Calculations on Li3Ti4Pt4In3Sn in No. 160 with HSE06 with spin-orbit coupling yield a computed band gap Eg of 1.29 eV. With r2SCAN+rVV10, we obtain for ZnSnN2 in No. 26 a formation energy per atom of -0.15 eV per atom. With r2SCAN+rVV10, we obtain for the Ir2GeTe (0 1 0) surface in No. 26 a workfunction of 4.45 eV. Calculations on MgBeSiO4 in No. 63 with r2SCAN yield a volume per atom of 9.0 Å^3/atom. Calculations on Cu5Sc3Se7 in P3 (temperature: 300, bands: hse06, carriers: electrons, doping: 19) with perturbation theory (r2SCAN) yield a high-frequency dielectric constant ε∞ used in the AMSET calculation of 11.6. With RPBE against the same mixture, we obtain for Dy2Ni3B6 in No. 65 (compare: mixture) a RPBE formation energy with respect to the mixture of competing phases of 7 meV per atom. Calculations on TiMo2C2 in No. 166 with isotropic Eliashberg theory in PBEsol yield a superconducting critical temperature Tc from the isotropic Eliashberg equations of 7.7 K. Calculations on SnF3 in No. 132 with HSE06 yield a computed minimum direct band gap of 4.04 eV and a computed electronic band gap Eg with SOC included of 4.03 eV. Calculations on NaCa3Zr4N8 in R-3m with PBEsol yield a resistivity ρ at 300 K of 68.8 uOhm cm. With a learned potential, harmonic, on a structure that the potential relaxed and DFT didn't, we obtain for PbYInSe4 in No. 74 a minimum optical mode frequency at Γ from a machine-learning force field (MLFF, imaginary modes negative) of -22 1/cm, a highest Γ-point phonon frequency without LO-TO splitting (machine-learning potential) of 208 1/cm, a lowest phonon frequency at cell-doubling wavevectors from a machine-learning potential (negative if imaginary) of 12 1/cm, a largest imaginary phonon frequency from a machine-learning potential (given as negative, 0 if none) of -22 1/cm and an upper limit of the phonon spectrum predicted by an ML potential of 219 1/cm. Calculations on Y2ScAlN in No. 123 with r2SCAN yield a shear modulus G of 75 GPa and an elastic modulus (E) of 179 GPa. Calculations on CaMg2 in No. 227 with r2SCAN yield a resistivity ρ at 300 K of 9.3 uOhm cm. Calculations on HfSe in No. 187 with r2SCAN yield a density of 11.09 g cm⁻³ and a D(EF) of 0.06 per eV per atom. Calculations on PtCu7 in No. 225 with r2SCAN yield an incompressibility of 178 GPa. Calculations on ordered Sn0.5Ge0.5O2 in No. 65 with Boltzmann equation in r2SCAN yield a r2SCAN BTE coherent share of κ_lat at 300 K of 1.00 %, a lattice thermal conductivity anisotropy ratio κ_max/κ_min at 300 K (BTE, r2SCAN) of 1.49, a lattice thermal conductivity along the least conductive direction at 300 K (BTE, r2SCAN) of 25.78 W/m-K, a mean ratio of phonon line width to phonon frequency at 300 K (DFT-BTE, r2SCAN) of 1.10 % and an average κL (r2SCAN, 300 K) of 33.2 W/m-K. Calculations on PdSn2S6 in No. 162 with HSE06+D3 yield a formation energy per atom of -0.42 eV per atom. Calculations on CuSi2BP4 in I-42m with HSE06+D3 yield a computed band gap Eg of 1.47 eV. Calculations on Nd2MgO3 in No. 71 (spin-orbit: if heavy) with anisotropic Eliashberg theory in r2SCAN yield an anisotropic Eliashberg Tc (r2SCAN, with any spin-orbit correction) of 0.0 K. With r2SCAN, we obtain for Ca3Rh5In in P-3m1 a volume per atom of 18.6 Å^3/atom. Calculations on ordered W0.5Mo0.5O3 in No. 7 (temperature: 300) with r2SCAN yield a largest eigenvalue of κ_lat (r2SCAN, phonon BTE, T = 300 K) of 8.62 W/m-K, an isotope-pure κph at T = 300 K, averaged over directions (BTE, r2SCAN) of 6.24 W/m-K, a 4-phonon to total scattering rate ratio for heat-carrying modes (phonon BTE, r2SCAN, 300 K) of 6.2 %, a phonon mean free path at which the normalized cumulative κL reaches 0.5 (BTE with r2SCAN, T = 300 K) of 16.3 nm, a κL along a at 300 K (BTE, r2SCAN) of 8.62 W/m-K and a κL along b at 300 K (r2SCAN, phonon BTE) of 5.18 W/m-K. Calculations on Pb3Cu8ZnO8 in No. 5 with r2SCAN+U yield a net spin moment of 0.00 μ_B/atom. With MPB, on r2SCAN+rVV10 with the gap of HSE06, we obtain for W2Si3As3Se4 in P-6 a smallest centre-to-centre separation of a waveguide pair at λ = 1550 nm of 1012 nm. Calculations on SrPb2 in No. 62 with r2SCAN with spin-orbit coupling yield an E_inv (r2SCAN, negative for inverted bands) of 0.50 eV. With r2SCAN+rVV10, we obtain for the CsIn2Sb2 (1 0 5) surface in No. 139 a workfunction of 3.29 eV.